Simulation summary

Pt2RhIn (I-4m2) by r²SCAN -> unsigned on-site spin magnetic moment (Pt, w/ SOC) 0.00 μ_B, unsigned on-site spin magnetic moment (Rh, w/ SOC) 0.00 μ_B, total spin moment (SOC included) 0.00 μB per formula unit